Calculated properties

Task: estimate the r2SCAN result for an N vacancy close to the interface between SiO2 and the underlying Si3N4 (1.1 Å into the a-SiO2 from interface 1) (remark: one site in one model; the defect moves or rebonds away from this site; its rebonding leaves an atom further out short of a bond; the same calculation in HSE06 missed its lab check).
Answer: trap energy ET − EV for the +1/0 transition, with respect to the a-Si3N4 valence band 1.28 eV and trap energy ET − EV for the 0/-1 transition, with respect to the a-Si3N4 valence band 2.40 eV